The (110) face of LaSbS (P4/nmm) was studied in r2SCAN+rVV10, where its work function φ equals 3.90 eV.